DFT results

HSE gives the N–Zr complex (Nᵢ–Zr_Al) in 2H-AlN (charge -1, spin 1/2, about C1 symmetry, nucleus: Al with 4 N at 1.76 to 1.91 Å, 3.36 Å from the atom with the most spin) (remark: this charge is never the stable one; the isotropic part lacks core polarization) a principal ²⁷Al hyperfine value (smallest in size) of -15.0 MHz, a principal ²⁷Al hyperfine value (middle in size) of -19.6 MHz and a principal ²⁷Al hyperfine value (largest in size) of -19.7 MHz. HSE predicts that the vacancy–Hf complex (VAl–HfAl) in corundum (Al₂O₃) (charge 0, spin 1, about C1 symmetry, nucleus: Al with 6 O at 1.84 to 1.99 Å, 3.38 Å from the atom with the most spin) (remark: the isotropic part lacks core polarization) has a principal ²⁷Al hyperfine value (smallest in size) of -8.73 MHz, a principal ²⁷Al hyperfine value (middle in size) of -10.2 MHz and a principal ²⁷Al hyperfine value (largest in size) of -10.8 MHz.